formula & symmetry & system & method & remark & result \\
\hline
amorphous In-Ga-O with In:Ga = 3:1 & - & O atom (bonded to 4 In; 2.42 Å from the defect) at an O vacancy (charge +2; the missing O was bonded to 4 In; nearest metals In at 2.2 Å, In at 2.4 Å, In at 2.7 Å, In at 2.7 Å and In at 3.3 Å) & HSE06 on r²SCAN geometries & such values missed their lab check; a learned potential made the glass; includes a lasting rearrangement of the glass & ¹⁷O C_Q -1.87 MHz \\
4H-carborundum & - & sulfur–nitrogen defect pair (S_C–Nᵢ), at the h site of C, total magnetic moment 0 μ_B for q = +1 and 1 μ_B for q = 0, metastable configuration for q = 0 & HSE06 hybrid DFT & one charge is never the lowest (negative U); from an extrapolated curve; such values missed their lab check & reorganisation energy λ for q = 0, starting at the q = +1 equilibrium geometry 0.38 eV; S_HR in charge state 0, from the geometry of charge state +1 7.7 \\
Ni(CH2CHCH2)Cp adsorbed on Ni/Si-terminated NiSi(111) precovered with 2.6 N(CH3)2 per nm² & - & A = 1.16 nm² & rev-vdW-DF2 & this method missed its lab check on clean surfaces; it binds differently on the clean surface & change in adsorption energy relative to the clean surface (positive = weaker binding) 0.65 eV \\
Mo (molybdenum) & Im3̄m & ordered substitutional alloy with Cu occupying 1/16 of the Mo sites, neutral Mo₁₅Cu supercell, space group Pm-3m, uniaxial tension along [100], transverse stresses relaxed & r2SCAN meta-GGA & - & [010] lateral strain at a longitudinal tensile strain of 12.5% -3.7 %; [010] lateral strain at a longitudinal tensile strain of 13.8% -4.2 %; [010] lateral strain at a longitudinal tensile strain of 15% -4.7 % \\
monoclinic hafnium dioxide & P2₁/c & niobium–strontium defect pair (Nb_Hf–Sr_Hf), charge 0, spin 1/2, about C1 symmetry, nucleus: O with 2 Hf at 2.03 to 2.09 Å, 1 O at 2.08 Å and 1 Sr at 2.37 Å, with the most spin & r²SCAN on HSE06 geometries & this charge is never the stable one; in a test radical the isotropic part was over 25% off the all-electron value & ¹⁷O isotropic hyperfine coupling constant -81.7 MHz; electron–nuclear dipolar coupling constant T for ¹⁷O (A∥ = A_iso + 2T) -84.9 MHz \\
As dangling bond (backed by one Al, one Ga and one In) near the interface of Al₂O₃ on As-terminated In₀.₅Ga₀.₅As(001) & - & 1.1 Å into the In0.5Ga0.5As from interface 1, the upper As-terminated (001) face of In0.5Ga0.5As against Al2O3, total charge 0, reaction: As-H + H2O → As-OH + H2 & r2SCAN meta-GGA & one path at one site in one model; an end point may not be fully relaxed; may include a change elsewhere in the stack; more than one step, with one saddle converged; the path dips below its end; only H's modes are counted, with one too many at the saddle; not checked against measurements & ZPE correction to the forward barrier (H) -0.022 eV; ZPE correction to the forward barrier (D) -0.016 eV; ZPVE correction to the reverse reaction barrier with H 0.068 eV; ZPE(transition state) − ZPE(final state) for deuterium 0.048 eV; zero-point energy correction to the reaction energy, with hydrogen -0.090 eV; ZPE correction to the reaction energy (D) -0.064 eV \\
Si₀.₅Ge₀.₅(100) with the buckled-dimer p(2×2) reconstruction, originally bare, with an adsorbed O density of 6.5 atoms nm⁻² & - & reaction H2O(g) → O(surface) + H2(g), cell area 1.23 nm² & RPBE//r²SCAN+rVV10 & r2SCAN+rVV10 missed its lab check on metals; a rebuilt layer, which a real surface needn't reach; one random arrangement of the alloy & mean ΔE_rxn from zero up to this coverage -1.24 eV \\
In-Ga-Zn oxide (amorphous, 1:4:1 metal atomic ratio) & - & O atom (neighbours Ga at 1.85 Å (which has 3 O), Ga at 1.89 Å (4 O), Ga at 1.90 Å (5 O); 2.15 Å from the defect) at an O vacancy holding one H (charge +1; as H on metal; the missing O was bonded to 3 Ga; nearest metals Ga at 1.7 Å, Ga at 1.9 Å, Ga at 2.4 Å, Ga at 3.6 Å and Ga at 3.8 Å) & LAK ΔSCF on r²SCAN geometries & not checked against measurements; a learned potential made the glass; without the cell's charged background, about 0.2 eV higher per unit of positive charge & O 1s core-level shift (CLS) from the mean O binding energy in the pristine film 0.51 eV \\
hydroxylated monoclinic ZrO2(-111), with 4.5 bridging OH per nm² & - & N atom (in C6H18N3Ti; bonded to 2 C and Ti) of the adsorbed product of the step O-H* + Ti(NMe2)4 → O-Ti(NMe2)3* + HNMe2, coverage 0.75 per nm² & r²SCAN+rVV10 & the product may have lower forms & d_N-C 1.45 Å; d_N-Ti 1.94 Å; height relative to the topmost heavy atom of the surface before adsorption 3.0 Å \\
amorphous In-Zn-O with In:Zn = 2:1 & - & O atom (neighbours Zn at 1.97 Å (which has 4 O), Zn at 2.00 Å (4 O), In at 2.16 Å (6 O), In at 2.41 Å (5 O)), pristine, quenched model 5, 1 eV broadening, energies calibrated against the measured ZnO peak & r²SCAN with a full core hole & not checked against measurements; a learned potential made the glass & oxygen K-edge photoabsorption cross section at peak 1 of 3 0.84 Mb; O K-edge absorption cross section at the 2nd of 3 peaks 1.00 Mb; absolute height of the 3rd of 3 oxygen K-edge absorption peaks 0.35 Mb \\
wurtzite Zn₀.₆₇Mg₀.₃₃O doped with Ga (4.17% of cation sites), charge-compensated by cation vacancies (2.08% of cation sites) & - & 0 GPa, one Zn₂₉Mg₁₆Ga₂O₄₈ quasirandom supercell, spatially uniform +P to −P switching through P6_3/mmc & DFT-LDA & not checked against measurements & ferroelectric switching barrier 41.2 meV per formula unit; energy offset of the reversed-polarization state from the starting state, without dopant migration -1.6 meV per formula unit \\
ferroelectric o-phase (Pca21) HfO₂ (001) layer between two grounded Ta (110) contacts & - & ferroelectric thickness 8 cation layers, mismatch strain applied to the bcc Ta metal, abrupt junctions, one domain, P referred to centrosymmetric cubic fluorite & TASK on r²SCAN+rVV10 geometries & not checked against measurements & out-of-plane electric field E_z inside the film (negative if antiparallel to P) 4.1 MV/cm \\
unsupported (101) thin film of I41/amd anatase TiO₂ with a thickness of 4 metal-atom layers & - & 1 × (one O → 2 Cl) per face, 2×1 cell, 39 Å² & one-shot HSE06 on r²SCAN+rVV10 orbitals and geometries & not checked against measurements; one-shot gaps come out too wide in this compound; the k-mesh can miss a band edge & E_ea relative to the bulk conduction-band edge (mean of both sides) 5.44 eV \\
reaction of aqueous H₃PO₄ with Ga(OH)₂(H₂O)-OZn(OH)(H₂O)₂ (a model cluster for oxides of In, Ga, Zn or Sn, including IGZO and ITO) that breaks the Ga-O bond & - & 3 additional explicit water molecules, 1 M etchant, direct pathway without adduct formation & r²SCAN-D4/SMD//B3LYP-D4 & this method missed its lab check; the change with temperature is unreliable; another path, with a much lower barrier, may be taken instead; the metal has fewer neighbors than in many solids, so may react far more easily than its film; the metal may hold too few waters; ωB97M-V's barriers on metals are below measured ones; forms with a further bridge, which can be much lower, were left out & base-10 logarithm of the per-bond Eyring rate in s⁻¹ at 80 °C and an etchant concentration of 1 mol L⁻¹ 7.6; base-10 logarithm of the per-bond Eyring rate in s⁻¹ at 160 °C and an etchant concentration of 1 mol L⁻¹ 8.6 \\
normal-density SiO₂ continuous random network generated by bond switching & - & one HF molecule, at one cell's bottleneck, in a ring of 7 Si and 7 O atoms, centred 2.41 Å from the nearest atom of the undisturbed glass, closest contact H to O 1.66 Å & r²SCAN on r²SCAN+rVV10 geometries & not checked against measurements; the glass is a bond-switching model & permeation activation energy E_P (maximum along the most favorable pathway through the glass, measured from the free gas) -0.06 eV; migration energy E_m (deepest site to the peak of the lowest-barrier path across the glass) 0.33 eV \\
Pd-segregated Cu(001)/TiN(001) coincidence interface & - & 1 solute per 0.83 nm², 13:9 surface unit cell match, twist angle 33.7°, TiN strain 1.5% and 1.5% & r2SCAN meta-GGA & not checked against measurements; an idealized interface, with no sites tried inside the TiN & segregation energy at the preferred site with respect to the substitutional position in bulk Cu (negative = exothermic) -0.39 eV \\
reaction hfac* → CF3CCHC(CF3)O* + O* on Al/Cu-terminated θ-CuAl2(101) & - & hfac: hexafluoroacetylacetonate & rev-vdW-DF2 & not checked against measurements; the surface itself rearranges & Δ_rE for separately adsorbed species -1.40 eV \\
Se-doped 3C-SiC (F-43m, 7.6×10²⁰ cm⁻³, 1.56% of C sites substituted) & - & periodic charge-neutral doping, pristine r2SCAN lattice constants, SOC not included & r2SCAN meta-GGA & not checked against measurements & shift of the lowest split CBM level upon doping -0.397 eV; CB-edge spectral weight in the lowest split level 32 %; doping-induced shift of the second-lowest level of the split conduction band edge 0.012 eV; spectral weight of the second-lowest level of the split conduction band edge 67 % \\
interstitial H in amorphous In-W oxide (In:W = 14:1) & - & 156-atom sample no. 4 & HSE06 hybrid DFT & a learned potential made the glass; not checked against measurements; the RPA puts such levels lower in energy; the trap may ionise in a larger cell & E_C − ε(+1/-1) with each charge state at its lowest-energy site -0.69 eV \\
aqueous reaction Si(CH3)2(OSiH3)(C(CH3)3) + HF → SiF(CH3)2(C(CH3)3) + SiH3(OH) & - & 1 M in pure H2O, no dissociation, no explicit solvent waters & ωB97M-V/C-PCM//B3LYP-D4 & checked against only a few measurements & ΔG_rxn at 25 °C -33.5 kJ mol⁻¹ \\
Pd₂Si (dipalladium silicide) & P6̄2m & boron interstitial migration & PBEsol on rescaled r²SCAN geometries & not checked against measurements & activation barrier for 3D migration neglecting zero-point vibrational energy 1.38 eV; energy barrier to diffusion in 3D with zero-point vibrational energy from r2SCAN 1.37 eV \\
gas-phase dissociative electron attachment e⁻ + Ti(NMe2)2 → Ti(NMe2)⁻ + NMe2 & - & - & CCSD(T)//ωB97X-D3(BJ) & not checked against measurements & E_th (thermochemical, 0 K) 2.94 eV \\
Si (elemental silicon) & Fd3̄m & interstitial arsenic atom at the Frank partial dislocation bounding an extrinsic stacking fault, Burgers vector 1/3⟨111⟩, line along ⟨110⟩, fault plane (111), core structure: 5/7 ring, with every atom fourfold, one defect per 15.4 Å of line & HSE06 on r²SCAN geometries & the same calculation in r2SCAN missed its lab check & dislocation binding energy for a Fermi level 0.19 eV above the valence band maximum, positive if attractive 2.66 eV; dislocation binding energy for a Fermi level 0.8 eV above the valence band maximum, positive if attractive 2.66 eV \\
the gas-phase ligand exchange WCl5 + Al(C2H5)3 → W(C2H5)Cl4 + Al(C2H5)2Cl & - & - & ωB97X-D3(BJ) & - & length of the reacting W–Cl bond in the first reactant 2.30 Å; BO_Mayer(W–Cl) of the reacting bond in reactant 1 1.10; Hirshfeld stockholder charge of the first reactant's tungsten atom 0.51 e; reacting Al-C bond distance in reactant 2 1.96 Å; Mayer bond order of the reacting Al-C bond in the second reactant 1.03; Hirshfeld partial charge on the Al atom of the second reactant 0.57 e \\